Simulation summary

Q: What does DFT (PBEsol) give for the (11-20) BaPtZn surface (P6₃/mmc) (8.8 Å film)?
A: The density of states within about 0.2 eV of the Fermi energy is 0.417 states/eV per atom.